DFT results

1. reaction Ti(N(CH3)2)2Cl2* → Ti(CH3NCH2)(N(CH3)2)Cl2* + H* on Al-terminated Al3Ti(110) precovered with 17.1 H per nm², 1.4 nm² cell: rev-vdW-DF2 (remark: this method missed its lab check on clean surfaces' barriers; the layer rearranges into a higher form than its reference, and a lower one may exist; the barrier may be far too high, as the path may not begin at the reactant's lowest pose; the search may have missed a lower arrangement of the layer; the barrier may be too low, as DFT didn't follow the whole path) activation barrier from the adsorbed reactant 1.26 eV